We ran PBE+D3 on MgSn₃ in P6₃/mmc, no. 194 (on the lattice of ZnSn3) (remark: doubtful: the k-mesh, or the interpolation on it, may be too coarse) and found that its average DOS within approximately ±0.2 eV of the Fermi level is 0.537 states/eV per atom.
We ran r2SCAN on Pd₂AgSn₂ in P3m1, no. 156 and found that its average DOS within approximately ±0.2 eV of the Fermi level is 0.298 states/eV per atom.